The reaction O-SiMe2(NMe2)* + NH2 → O-SiMe2(NMeCH2)* + NH3 (hydrogen abstraction by a radical; following O-H* + SiMe2(NMe2)2 → O-SiMe2(NMe2)* + HNMe2; the grafted Si is bonded to one O of the surface) on hydroxylated α-cristobalite SiO₂(101) with 4.9 single silanols per nm² (1.63 nm² cell) was studied in transition-state theory on rev-vdW-DF2//r2SCAN+rVV10 (remark: not checked against measurements; depends on whether the radical takes a hydrogen bond), where its log rate (base 10, s⁻¹ per free site) with the gas at 1 Torr as the initial state, at 400 °C equals 4.9. The reaction SiH3CH3(g) → SiH2CH3* + H* (dissociative adsorption) at the two atoms of one dimer (bare Si and bare Si) on clean Si(001)-(2×1) surface (2.36 nm² cell) was studied in transition-state theory on HSE06-D3(BJ)//r2SCAN+rVV10 (remark: r2SCAN+rVV10 missed its lab check on barriers), where its log rate (base 10, s⁻¹ per free site) with the gas at 1 Torr as the initial state, at 400 °C equals 4.0, its log rate (base 10, s⁻¹ per free site) with the gas at 1 Torr as the initial state, at 600 °C equals 3.6, its log rate (base 10, s⁻¹ per free site) with the gas at 1 Torr as the initial state, at 800 °C equals 3.4, its log rate (base 10, s⁻¹ per free site) with the gas at 1 Torr as the initial state, at 1000 °C equals 3.2, its log10 of the rate coefficient in s⁻¹ for crossing the barrier out of the adsorbed state at 400 °C equals 9.7 and its log10 of the rate coefficient in s⁻¹ for crossing the barrier out of the adsorbed state at 600 °C equals 10.3.